Computed values

1. Ti4Al3 [P63/m], (0001) surface, 6.7 Å film: DFT (PBEsol) density of states within about 0.2 eV of the Fermi energy 1.228 states/eV per atom
2. Ti$_{2}$Zr$_{2}$CN$_{3}$(11$\bar{2}$0) [R3m], 6.3 Å film: WC density of states within about 0.2 eV of the Fermi energy 0.419 states/eV per atom
3. MgYAu4Zn2 [R-3m], (11-20) surface, 9.0 Å film: HSE06 hybrid DFT density of states within about 0.2 eV of the Fermi energy 0.386 states/eV per atom
4. Ti$_{3}$Ta$_{2}$C$_{5}$ [Immm]: r2SCAN meta-GGA density of states within about 0.2 eV of the Fermi energy 0.270 states/eV per atom
5. Hf5CoZn4 [P4/mmm]: v2-sregTM density of states within about 0.2 eV of the Fermi energy 0.467 states/eV per atom
6. AuNb(100) [Cmme], 5.4 Å film: HSEsol+SOC density of states within about 0.2 eV of the Fermi energy 0.540 states/eV per atom
7. PdRuLaSi$_{2}$(100) [I$\bar{4}$m2], 10.3 Å film: MGGAC density of states within about 0.2 eV of the Fermi energy 0.450 states/eV per atom
8. Cu$_{2}$Pd$_{6}$Ge(100) [C2/m], 8.0 Å film: HISS (remark: doubtful) density of states within about 0.2 eV of the Fermi energy 0.233 states/eV per atom
9. CoPdNi2 [P4/mmm], (110) surface, 9.1 Å film: r2SCAN meta-GGA density of states within about 0.2 eV of the Fermi energy 1.038 states/eV per atom, spin polarisation near the Fermi level -70.29 %, largest local spin magnetic moment μ$_{spin}$ 2.151 μ_B
10. NbMoO4 [I-4m2]: r2SCAN meta-GGA density of states within about 0.2 eV of the Fermi energy 0.262 states/eV per atom
11. Zn$_{3}$NiZr$_{2}$, (10$\bar{1}$0) slab, about 9 Å thick (on the ordered crystal's own axes), with Li for the outermost Zn: r2SCAN meta-GGA density of states within about 0.2 eV of the Fermi energy 0.584 states/eV per atom, spin polarisation near the Fermi level 5.79 %, largest local spin magnetic moment μ$_{spin}$ 0.799 μ_B
12. Ga$_{3}$In, (100) slab, about 8 Å thick ({110} on the underlying tetragonal axes), with Pd for the outermost Ga: HSE06 hybrid DFT density of states within about 0.2 eV of the Fermi energy 0.335 states/eV per atom
13. UNi2Sn [Fm-3m]: DFT (PBEsol) density of states within about 0.2 eV of the Fermi energy 1.326 states/eV per atom, mean Fermi speed 1.776 10⁵ m/s
14. Ga$_{2}$Ni$_{3}$Mn(10$\bar{1}$0) [P$\bar{3}$m1], 10.5 Å film: vdW-DF2 density of states within about 0.2 eV of the Fermi energy 0.644 states/eV per atom, spin polarisation near the Fermi level -21.12 %, largest local spin magnetic moment μ$_{spin}$ 3.277 μ_B
15. Ir$_{2}$Si(311) [Fm$\bar{3}$m], 11.8 Å film: HSEsol density of states within about 0.2 eV of the Fermi energy 0.486 states/eV per atom
16. AlAg$_{5}$(10$\bar{1}$0) [P$\bar{6}$2m], 4.3 Å film: HSEsol density of states within about 0.2 eV of the Fermi energy 0.192 states/eV per atom
17. MgCa$_{5}$ [P4/mmm]: DFT-LDA density of states within about 0.2 eV of the Fermi energy 1.164 states/eV per atom
18. Co$_{3}$Fe [R$\bar{3}$m]: DFT (PBEsol) density of states within about 0.2 eV of the Fermi energy 1.108 states/eV per atom, mean Fermi speed 2.968 10⁵ m/s, largest local spin magnetic moment μ$_{spin}$ 2.261 μ_B
19. ZnNi$_{8}$Co$_{2}$(100) [C2/m], 6.1 Å film: HSE06 hybrid DFT density of states within about 0.2 eV of the Fermi energy 0.201 states/eV per atom, spin polarisation near the Fermi level 5.05 %, largest local spin magnetic moment μ$_{spin}$ 2.346 μ_B
20. In$_{4}$AgLa$_{5}$ [P4/mmm]: r2SCAN+SOC density of states within about 0.2 eV of the Fermi energy 0.767 states/eV per atom
21. Sc4RhInGa2 [R-3m], (10-10) surface, 5.5 Å film: HSE06 hybrid DFT density of states within about 0.2 eV of the Fermi energy 0.464 states/eV per atom
22. Sn$_{2}$TaSe$_{6}$ [C2/m]: DFT-LDA density of states within about 0.2 eV of the Fermi energy 0.226 states/eV per atom
23. CrTa$_{4}$(100) [I4/m], 3.6 Å film: SCAN+rVV10 density of states within about 0.2 eV of the Fermi energy 1.014 states/eV per atom, spin polarisation near the Fermi level -9.46 %, largest local spin magnetic moment μ$_{spin}$ 3.847 μ_B
24. ZnNi$_{2}$PdSc$_{4}$(10$\bar{1}$0) [R$\bar{3}$m], 5.2 Å film: r2SCAN meta-GGA density of states within about 0.2 eV of the Fermi energy 0.850 states/eV per atom